Task: estimate the HSE06 result for MnPdNi intermetallic (space group P6̄m2).
Answer: N(E) within ~0.4 eV of E_F 0.297 states/eV per atom, spin polarization ratio near the Fermi energy -29.82 % and largest atomic spin magnetic moment 4.221 μ_B

Q: What does r2SCAN give for the (100) face of bismuth selenide (space group P2₁/m) (7.2 Å film)?
A: The γ_surf is 0.11 J m⁻².

Task: estimate the HISS result for the (001) face of barium copper silicide (BaCuSi) (space group P2₁3) (9.8 Å film) (remark: doubtful: it includes the strain energy of another functional's geometry).
Answer: γ_surf 0.72 J m⁻²

Task: estimate the PBEsol result for Hf-site vanadium (11-fold site) in Hf₃NbAl₂ intermetallic (space group P3̄m1) (1 in 18).
Answer: N(E) within ~0.4 eV of E_F 0.772 states/eV per atom

Q: What does PBEsol give for a neutral P interstitial (Pᵢ) in ordered AlP₀.₈Sb₀.₂ (space group I4̄) (40-atom cell, from the pure elements)?
A: The defect formation energy is 2.68 eV.

Task: estimate the r2SCAN result for the (101̄0) face of palladium platinum germanide (PdPtGe) (space group P6₃mc) (10.6 Å film).
Answer: vacuum work function 4.81 eV

Task: estimate the PBEsol result for the (101̄0) face of CaCuBi intermetallic (space group P6₃mc) (11.9 Å film) (remark: doubtful: the cells may differ in a second way, such as a distortion that only some of them made, so their differences needn't come from the stated change).
Answer: vacuum work function 3.89 eV

Task: estimate the LDA result for MgZnGeO4 (space group Cm) (remark: doubtful: it includes the strain energy of another functional's geometry).
Answer: enthalpy of formation -2.05 eV/atom

Q: What does N12 give for Zn-site Nb (Nb_Zn) in pyrite-type zinc peroxide (1 in 8)?
A: The M_tot per cell is 2.998 μ_B and the largest atomic spin magnetic moment is 0.552 μ_B.

Task: estimate the r2SCAN result for MgAu₅Al₂ intermetallic (space group Cmmm).
Answer: V/N 16.7 Å³ per atom

Task: estimate the r2SCAN result for the (100) face of BaCa₂Au₂ intermetallic (space group I4/mmm) (9.6 Å film).
Answer: vacuum work function 2.74 eV

Task: estimate the r2SCAN result for the (112̄0) face of ordered Sc₂In₀.₅Ga₀.₅N (space group P6̄m2) (8.0 Å film).
Answer: computed band-gap energy 0.00 eV

Task: estimate the HSE06 result for the (11-20) surface of Ta3W3Mo (space group R3m) (6.8 Å film).
Answer: N(E) within ~0.2 eV of E_F 0.685 states/eV per atom

Task: estimate the PBEsol result for NiAl₂ intermetallic (space group C2/m).
Answer: V/N 13.3 Å³ per atom

Task: estimate the HSE06 result for O-site N (N_O) (site 3 of 6) in scandium zinc vanadium oxide (Sc₂ZnVO₆) (space group P1) (1 in 18).
Answer: computed widest DOS gap near the Fermi level E_F 2.912 eV, computed ε(lowest unoccupied) − ε(highest occupied) 2.912 eV, M_tot per cell 2 μ_B and largest atomic spin magnetic moment 0.800 μ_B

Task: estimate the PBEsol result for a neutral Y-on-Cu antisite in YCu4Zn2 (space group I4/mmm) (28-atom cell, from the pure elements).
Answer: defect formation energy 1.55 eV